Computed values

YSI (Pmmn, No. 59); r2SCAN+D4; m$_{e}$* 1.49 m_e
Tl$_{2}$BaW$_{2}$O$_{8}$ (R-3m, No. 166); r2SCAN meta-GGA; m$_{e}$* 2.05 m_e
Zn$_{2}$GeSe$_{4}$ (I-42m, No. 121); HSE06 with spin-orbit coupling where it matters; m$_{e}$* 0.38 m_e
LiAgPdCl$_{6}$ (P312, No. 149); r2SCAN meta-GGA; m$_{e}$* 1.00 m_e
La$_{2}$CoFeO$_{6}$ (C2/m, No. 12); r2SCAN+U; m$_{e}$* 1.19 m_e
FeGaN$_{2}$ (I-42d, No. 122); r2SCAN meta-GGA; m$_{e}$* 3.29 m_e
YCd$_{2}$SbO$_{6}$ (R3, No. 146); r2SCAN meta-GGA; m$_{e}$* 0.31 m_e
InSb$_{2}$S$_{4}$Cl (C2/m, No. 12); r2SCAN meta-GGA; m$_{e}$* 0.45 m_e
BiSbSe$_{2}$Br$_{2}$ (P3m1, No. 156); r2SCAN+rVV10; m$_{e}$* 0.41 m_e
Cs$_{2}$BiInBr$_{6}$ (I4/m, No. 87); r2SCAN+rVV10; m$_{e}$* 0.21 m_e
MnAgAs (P4/nmm, No. 129); r2SCAN+rVV10; m$_{e}$* 0.13 m_e
PtGeTe (Pca2$_{1}$, No. 29); r2SCAN+rVV10; m$_{e}$* 0.52 m_e
CuSeCN (P6$_{3}$mc, No. 186); r2SCAN+D4; m$_{e}$* 0.97 m_e
MgIn$_{2}$Se$_{4}$ (R-3m, No. 166); r2SCAN meta-GGA; m$_{e}$* 0.18 m_e
Sr$_{3}$PbS$_{4}$ (I4/mmm, No. 139), carriers: both; HSE06 with spin-orbit coupling where it matters; m$_{e}$* 0.22 m_e
ReGaSi (P4/nmm, No. 129); r2SCAN+rVV10; m$_{e}$* 0.51 m_e
ordered ZnSe$_{0.5}$S$_{0.5}$ (P-4m2, No. 115); r2SCAN meta-GGA; m$_{e}$* 0.17 m_e
InBO$_{3}$ (Pnnm, No. 58); r2SCAN meta-GGA; m$_{e}$* 0.45 m_e
La$_{2}$CuFeO$_{6}$ (I4/m, No. 87); r2SCAN+U; m$_{e}$* 1.24 m_e
NaCl-type SrO; r2SCAN meta-GGA; m$_{e}$* 0.52 m_e; vs measured: electron mass = 0.77 m_e (polaron, Hall mobility)
Ga$_{3}$SbSe$_{2}$Br$_{2}$ (Imm2, No. 44); r2SCAN meta-GGA; m$_{e}$* 0.31 m_e
TlGaS2 (I4/mcm); r2SCAN meta-GGA; m$_{e}$* 0.33 m_e
Sr$_{3}$AsN (P6$_{3}$/mmc, No. 194); r2SCAN meta-GGA; m$_{e}$* 0.18 m_e
stannite Cu$_{2}$ZnSiTe$_{4}$; r2SCAN+rVV10; m$_{e}$* 0.23 m_e
Mg$_{2}$Sb (P-3m1, No. 164); r2SCAN+rVV10; m$_{e}$* 0.28 m_e
alpha-TeI; r2SCAN+rVV10; m$_{e}$* 0.31 m_e
LiMgN (Pnma, No. 62); r2SCAN meta-GGA; m$_{e}$* 0.39 m_e
CaSnTeO$_{6}$ (P312, No. 149); r2SCAN meta-GGA; m$_{e}$* 0.44 m_e
SrMg$_{5}$Sb$_{2}$As$_{2}$ (P-3m1, No. 164); r2SCAN+rVV10; m$_{e}$* 0.38 m_e
LiBeAs (Pnma, No. 62); r2SCAN meta-GGA; m$_{e}$* 0.50 m_e
TlLaTeO6 (P312); r2SCAN meta-GGA; m$_{e}$* 0.51 m_e
CsCd$_{4}$Sb$_{2}$I$_{3}$ (P-4m2, No. 115); r2SCAN+rVV10; m$_{e}$* 0.18 m_e